AgCu5 (Cmmm) was studied in LDA (remark: doubtful: it includes the strain energy of another functional's geometry), where its ΔH<sub>f</sub> equals 0.06 eV per atom.
Within LDA, Pt6Ag2Zn (Fmmm) (remark: doubtful: it includes the strain energy of another functional's geometry) is found to have a ΔH<sub>f</sub> of -0.07 eV per atom.